Formula & Symmetry & Theory & Result \\
\hline
Sr2PtZn3Sn4 & P-4m2 & r²SCAN & states at the Fermi level 0.34 per eV per atom \\
Ba3Pd2Bi7 & Cmmm & r²SCAN+rVV10 & colour CIELAB (L*) 79; colour CIELAB (a*) 1; colour CIELAB (b*) 3; colour CIELAB (C*) 3 \\
copper & - & r²SCAN & colour CIELAB (L*) 85; colour CIELAB (a*) 0.00; colour CIELAB (b*) 8; colour CIELAB (C*) 8 \\
Ca2Pd3SnGe4 & P-4m2 & r²SCAN & colour CIELAB (L*) 76; colour CIELAB (a*) 5; colour CIELAB (b*) 5; colour CIELAB (C*) 7 \\
CaMg3Rh2 & P6/mmm & r²SCAN & wavelength (dip in reflectance) 420 nm; reflectance (dip in reflectance) 48 % \\
Tl3Tm2BiSe6 & C2/m & r²SCAN+rVV10 & distance to the next valence band 1.07 eV \\
PdPtGe2 & P21/m & r²SCAN & field gradient Vzz (Pd) 2.67 ×10²¹ V/m²; field gradient's asymmetry (Pd) 0.33; quadrupole coupling size (Pd) 42.7 MHz; highest NQR line (Pd) 12.5 MHz \\
Ti2RuS4 & C2/m & r²SCAN & bulk modulus 118 GPa \\
Tl2InP2S7 & C2/m & r²SCAN+rVV10 & distance to the next valence band 0.03 eV \\
RhGe4 & P3121 & r²SCAN & interband ε2 (3 eV) 26; interband ε2 (5 eV) 12 \\
Pa2NpO6 & P-3m1 & HSE06 & calculated least direct gap 0.38 eV \\
Ca2AlWO6 & P21/c & r²SCAN+U & mean Bader charge (Ca) 1.60 e; mean Bader charge (Al) 2.60 e; mean Bader charge (W) 2.84 e; mean Bader charge (O) -1.44 e \\
Mg2SnI6 & C2/m & r²SCAN+rVV10 shifted to the HSE06 gap & refractive index at 589 nm (at 35° from c) 2.36; refractive index at 589 nm (along b) 2.43; refractive index at 589 nm (at 50° from a) 2.48 \\
potassium bismuthide & P63cm & r²SCAN+rVV10 shifted to the HSE06 gap & refractive index at long wavelengths 2.82; electronic permittivity 7.93; refractive index at 589 nm 2.99; birefringence at long wavelengths 0.156; birefringence at 589 nm 0.226; onset of direct absorption at 1 per μm 0.62 eV \\
Cs2RbMgH5 & Immm & r²SCAN & electron effective mass 0.58 electron masses \\
Sr(BF4)F & C2/c & r²SCAN & volume 18.1 Å³ per atom \\
C10H16O5 & P1 & r²SCAN+rVV10 & nearest neighbours (H–O) 0.98 Å; nearest neighbours (C–H) 1.09 Å; nearest neighbours (C–O) 1.39 Å \\
CsGdCdS3 & Cmcm & r²SCAN+rVV10 & volume 28.6 Å³ per atom \\
Sc5ZrIn2 & Pbam & r²SCAN & log moment slope with log volume 0.51; hydrostatic bulk modulus 69.8 GPa \\
NiGe14Si17 & Pm & r²SCAN & nearest neighbours (Ni–Si) 2.20 Å; nearest neighbours (Ni–Ge) 2.28 Å; nearest neighbours (Si–Si) 2.34 Å; nearest neighbours (Ge–Si) 2.38 Å \\
PbCdMn2Br8 & P2/m & r²SCAN+U+rVV10 & magnetic moment 0.00 μB per atom \\
TlEu(SO4)2 & P2/c & r²SCAN & sizes of spin moments (with spin-orbit coupling, Eu) 5.96 μB; net spin moment (with spin-orbit coupling) 5.98 μB per formula unit \\
Ti3CoAl3Si2 & P-62m & r²SCAN & magnetic moment 0.27 μB per atom \\
MgPd2Sn & P4/mmm & r²SCAN & states at the Fermi level 0.32 per eV per atom \\